B2 BeCu, (110)-oriented surface, film thickness 9.4 Å
functional: PET-OMAD-S (machine-learned potential)
surface energy σ: 1.9 J/m^2

Ti3SiC in Pnma, (001)-oriented surface, film thickness 5.9 Å
functional: HSE06
remark: doubtful: it includes the strain energy of another functional's geometry
surface energy σ: 2.5 J/m^2

BaRu2O8 in C2/m, (110)-oriented surface, film thickness 14.1 Å
functional: MACE-MPA-0 (machine-learned potential)
surface energy σ: 0.0 J/m^2

ScPt2In in Fm-3m, (110)-oriented surface, film thickness 11.5 Å
functional: HSE06
remark: doubtful: it includes the strain energy of another functional's geometry
surface energy σ: 1.2 J/m^2

ScAlO3 in P21/m, (010)-oriented surface, film thickness 11.3 Å
functional: rigid-ion Morse (force field)
surface energy σ: 1.9 J/m^2

Ti3VCo4 in P4/mmm, (110)-oriented surface, film thickness 4.1 Å
functional: PBEsol
surface energy σ: 2.0 J/m^2

BaRu2O6 in P-31m, (11-20)-oriented surface, film thickness 5.3 Å
functional: MACE-MPA-0 (machine-learned potential)
surface energy σ: 0.5 J/m^2

Ba2Se3 in P-1, (001)-oriented surface, film thickness 19.5 Å
functional: HSE06
surface energy σ: 0.2 J/m^2

GaNbO4 in Pnc2, (010)-oriented surface, film thickness 4.7 Å
functional: r²SCAN
surface energy σ: 1.1 J/m^2

Sr2MnO3F in P4/nmm, (100)-oriented surface, film thickness 5.7 Å
functional: PBEsol
remark: not the ground state
surface energy σ: 0.9 J/m^2

Zr4NS in I41md, (110)-oriented surface, film thickness 8.4 Å
functional: LDA
remark: doubtful: it includes the strain energy of another functional's geometry
surface energy σ: 2.1 J/m^2

U2N2Te in I4/mmm, (101) surface, 11.0 Å film
functional: PBEsol+SOC
surface energy σ: 1.3 J/m^2

NiAu5Cu6 in Cmmm, (010) surface, 5.8 Å film
functional: HSE06
remark: doubtful: it includes the strain energy of another functional's geometry
surface energy σ: 1.2 J/m^2

Tl2HgSnTe4 in I-42m, (100)-oriented surface, film thickness 12.6 Å
functional: WC
remark: doubtful: it includes the strain energy of another functional's geometry
surface energy σ: 0.2 J/m^2

In3AsS2 in Immm, (001)-oriented surface, film thickness 11.9 Å
functional: PBEsol
surface energy σ: 0.6 J/m^2

BaZnIn4 in Cmcm, (110)-oriented surface, film thickness 9.0 Å
functional: r²SCAN
surface energy σ: 0.5 J/m^2

NiCu4Al2 in R3m, (11-20)-oriented surface, film thickness 4.0 Å
functional: PBEsol
surface energy σ: 1.7 J/m^2

RuIn3 in P42/mnm, (100)-oriented surface, film thickness 14.0 Å
functional: r²SCAN
surface energy σ: 1.5 J/m^2

AgCuGeSe3 in Cc, (010)-oriented surface, film thickness 12.1 Å
functional: PBEsol
surface energy σ: 0.4 J/m^2

MgCu2O3 in Pmmn, (010)-oriented surface, film thickness 18.7 Å
functional: PET-OMat-S (machine-learned potential)
surface energy σ: 1.3 J/m^2

Pd5AuAl6 in P2/m, (001)-oriented surface, film thickness 19.5 Å
functional: PET-OMAD-S (machine-learned potential)
surface energy σ: 1.2 J/m^2

Y3CuGa2Al3 in P-62m, (10-10)-oriented surface, film thickness 12.0 Å
functional: r²SCAN
surface energy σ: 1.4 J/m^2

UPt in Cmcm, (001) surface, 6.0 Å film
functional: LDA
remark: doubtful
surface energy σ: 1.9 J/m^2

YTaN2O in Pmc21, (010)-oriented surface, film thickness 12.2 Å
functional: r²SCAN
surface energy σ: 1.0 J/m^2

TaWC2 in P-6m2, (11-20)-oriented surface, film thickness 7.4 Å
functional: r2SCAN+SOC
remark: doubtful: it includes the strain energy of another functional's geometry
surface energy σ: 3.3 J/m^2

Ca2NiCu in R3m, (11-20) surface, 8.1 Å film
functional: MACE-MPA-0 (machine-learned potential)
surface energy σ: 0.7 J/m^2

Zr3CoBi in P21/m, (001)-oriented surface, film thickness 13.9 Å
functional: r2SCAN+rVV10
surface energy σ: 1.5 J/m^2

VMo6 in R-3m, (10-11) surface, 3.7 Å film
functional: PBEsol
surface energy σ: 3.4 J/m^2

Rh5Pd in P4/mmm, (101)-oriented surface, film thickness 10.4 Å
functional: PBEsol
surface energy σ: 2.6 J/m^2

Cu2ZrTe3 in C2/m, (001)-oriented surface, film thickness 21.4 Å
functional: BEEF-vdW
remark: doubtful: it includes the strain energy of another functional's geometry
surface energy σ: 0.4 J/m^2

V5Ge in Cmmm, (100) surface, 6.2 Å film
functional: BLYP
remark: doubtful: it includes the strain energy of another functional's geometry
surface energy σ: 1.9 J/m^2

Mn2ZnGa in Fm-3m, (110)-oriented surface, film thickness 4.1 Å
functional: r2SCAN+rVV10
surface energy σ: 1.5 J/m^2